Simulation summary

Hf3Zr in #25 (under biaxial strain of -1.2% in the (010) plane) was studied in r2SCAN, where its density of states within about 0.2 eV of the Fermi level equals 0.690 states/eV per atom and its mean Fermi velocity equals 3.760 10⁵ m/s.

Within PBE, MnZnTe2 in #166 is found to have a density of states within about 0.2 eV of the Fermi level of 0.484 states/eV per atom, a mean Fermi velocity of 4.588 10⁵ m/s, a spin polarisation near the Fermi level of 14.57 %, a shear modulus (Hill average) of 21.12 GPa, a Young's modulus (Hill average) of 55.50 GPa and an elastic constant C11 of 77.34 GPa.